Q: What does transition-state theory on rev-vdW-DF2//r2SCAN+rVV10 give for MoCl5 adsorbed on a full inhibitor layer of aniline (bound by aniline + OH* → C6H6N* + H2O; 2.7 per nm²), less one molecule per cell, on a-MoO3 with 4.1 OH/nm² (Mo native oxide model) (supercell area 1.46 nm², p_gas = 10 Pa) (remark: not checked against measurements; one patch of a glass that a learned potential made; with estimated vibrations)?
A: The log10(θ) at adsorption-desorption equilibrium for the intact molecule, 400 °C, reactions ignored is -2.0.

Q: What does r2SCAN+rVV10 give for the reaction C5H13O2Si* + H2O → C5H14O2Si + OH* at a full inhibitor layer of trimethoxy(propyl)silane (bound by Si(nPr)(OMe)3 → SiC5H13O2* + CH2O* + ½ H2; 2.0 per nm²) on bare W(110) (1.48 nm² cell) (remark: the reference surface relaxed to a lower form)?
A: The atoms-in-molecules (AIM) charge of the reacting Si atom at the transition state is 1.91 e and the atoms-in-molecules (AIM) charge of the reacting H atom at the transition state is 0.19 e.

Q: What does HSE06 on r2SCAN geometries give for an O atom (bonded to 2 Ga and 2 Zn; 3.98 Å from the defect) at interstitial H (charge -1; as a hydroxyl; nearest metals Zn at 2.1 Å, Ga at 2.4 Å, In at 2.5 Å, Zn at 2.6 Å and Zn at 2.7 Å) in amorphous InGaZnO4 (remark: such values missed their lab check; a learned potential made the glass; metals trap two of the electrons, and in HSE06 such forms are almost never as stable as charge +1; includes a lasting rearrangement of the glass)?
A: The C_Q(¹⁷O) is 2.25 MHz.

Task: estimate the transition-state theory on ωB97M(2)//PBE0-D3(BJ) result for the gas-phase reaction La(NHMe)3 → LaH(NHMe)2 + HN=CH2 (remark: not checked against measurements; the saddle lies below the separated products).
Answer: base-10 logarithm of the high-pressure limiting rate constant (in s⁻¹) at 200 °C -3.9, base-10 logarithm of the high-pressure limiting rate constant (in s⁻¹) at 300 °C 0.0 and base-10 logarithm of the high-pressure limiting rate constant (in s⁻¹) at 400 °C 2.8

Q: What does r2SCAN+rVV10 give for the reaction iPrOH → OiPr* + H* (by O-H scission, opening one of the surface's Si-O bonds; iPrOH = isopropanol) on methylated a-SiO2 representing SiOCH, with surface densities of 2.8 nm⁻² for Si-CH3 and 1.4 nm⁻² for OH (slab cell with a surface area of 1.45 nm²) (remark: one patch of a glass that a learned potential made; the slab may have a lower form)?
A: The atoms-in-molecules (AIM) charge of the reacting Si atom at the transition state is 3.35 e and the atoms-in-molecules (AIM) charge of the reacting H atom at the transition state is 0.65 e.

Task: estimate the LC-ωPBE-D3(BJ)/SMD//B3LYP-D4 result for the aqueous cleavage of the Sn-O bond of Sn(OH)3-OZn(OH)(H2O)2 (a cluster model of an oxide of In, Ga, Zn or Sn, such as IGZO or ITO) by F⁻ (3 further explicit waters, etchant at 1 mol/L, a path on which the metal first binds the new group) (remark: this method missed its lab check; includes the metal's uptake of water; the metal may hold too few waters; forms with a further bridge, which can be much lower, were left out).
Answer: Gibbs free energy of the reactant complex relative to the separated reactants at 25 °C -80.2 kJ/mol, G(TS1) − G(separated reactants) for Sn–F formation at 25 °C -40.0 kJ/mol, ΔG(separated reactants → intermediate) at 25 °C, with the bond still intact and a new ligand other than water on the metal -92.6 kJ/mol, ΔG(isolated reactants → transition state 2) for cleavage of the Sn–O bond at 25 °C -38.0 kJ/mol and ΔG_PC relative to isolated reactants (T = 25 °C) -79.7 kJ/mol

Task: estimate the ωB97M-V//ωB97X-D3(BJ) result for the formation of F⁻ and neutral ZrF3(py) by DEA to ZrF4(py) in the gas phase (py: pyridine) (remark: not checked against measurements).
Answer: thermochemical onset at 0 K 3.29 eV

Q: What does PBEsol (partly with r2SCAN force constants) + T-matrix and Boltzmann transport give for C on In's site in zinc-blende InP [F-43m] (neutral, 1 unpaired electron, C relaxed off the site, 1e20 defects/cm³, 300 K, relaxation-time approximation) (remark: the same calculation in r2SCAN missed its lab check; leaves out scattering by the defect's spin or reorientation)?
A: The ν at 50% cumulative κ_L is 0.92 THz and the phonon mean free path at 50% cumulative thermal conductivity is 460 nm.

Task: estimate the r2SCAN result for the point defect B_Si in beta-trisilicon tetranitride [P63/m, #176] (ground-state configuration in each charge state) (remark: not checked against measurements).
Answer: relaxation volume of the defect with charge -1, electron chemical potential at the VBM -6.9 Å^3, relaxation volume for q = -1, E_F at the CBM -9.2 Å^3, formation energy shift per percent of tensile biaxial (001) strain, q = -1, at E_F = E_V 179 meV/%, strain derivative of the defect formation energy for uniaxial stress along [100] (tensile strain positive), charge state -1, E_F at the VBM, minimum over defect orientations 49 meV/% and formation energy change per unit tensile strain under [100] uniaxial stress, highest value over orientations, q = -1, E_F at the valence band maximum 58 meV/%

Q: What does ωB97X-D3(BJ) give for the gas-phase ligand exchange Al(CH3CH(CH3)O)(CH3)2 + SiH2Cl2 → Al(CH3)2Cl + SiH2ClOCH(CH3)2?
A: The reacting Al-O bond length in reactant 1 is 1.70 Å, the Mayer bond order of the reacting Al-O bond in the first reactant is 1.14, the Hirshfeld partial charge on the Al atom of the first reactant is 0.61 e, the length of the reacting Si–Cl bond in the second reactant is 2.04 Å, the Si-Cl Mayer BO (reacting bond, reactant 2) is 1.18 and the q(Si) (Hirshfeld, second reactant) is 0.35 e.

Task: estimate the r2SCAN + a Boltzmann size-effect model result for Al8Mo3 [C2/m, #12] ((110) surface orientation, in-plane transport direction orthogonal to [1-10], no grain boundaries, purely diffuse surface scattering) (remark: not checked against measurements; its bulk resistivity comes from a calculation that missed its lab check; it has a gap in HSE06, so may be no metal).
Answer: electrical resistivity as a 5 nm thin film at 295 K 508 μΩ cm, electrical resistivity as a 10 nm thin film at 295 K 357 μΩ cm and electrical resistivity as a 20 nm thin film at 295 K 271 μΩ cm

Q: What does r2SCAN+rVV10 give for free-standing 1T-HfSe2 monolayer with Cl at the Se site (remark: depends on the cell's size; not checked against measurements)?
A: The neutral defect formation energy referenced to Cl2 gas and solid Se is -0.57 eV.